DFT results

Calculations on ZnTiF$_{6}$(01-12) (R-3) with r²SCAN+U+rVV10 yield a surface energy of 0.46 J/m2.